Formula, Symmetry, Method, Shear modulus [GPa], E-modulus [GPa]
In₃AsS₆, P1̄, r2SCAN+rVV10, 19, 49
NaSb, P2₁/c, r2SCAN meta-GGA, 11, 28
CaCu₃Zn₂, P6/mmm, r2SCAN meta-GGA, 42, 109
Y4P3S, R-3m, r2SCAN+rVV10, 66, 159
TiTaSbO₆, P1̄, r2SCAN meta-GGA, 68, 172
CuInW₂O₈, C2/c, r2SCAN meta-GGA, 53, 140
ordered ZnSe₀.₂₅S₀.₇₅, R3m, r2SCAN+rVV10, 34, 88
ScTe, Fm-3m, r2SCAN meta-GGA, 33, 84
BiMg₂GaN₄, Pmn2₁, r2SCAN meta-GGA, 67, 171
LiNiVO₄, Imma, r2SCAN+U, 72, 183
HfNi₂Al₅, I4/mmm, r2SCAN+rVV10, 97, 235
PtZnGe, F4̄3m, r2SCAN meta-GGA, 15, 44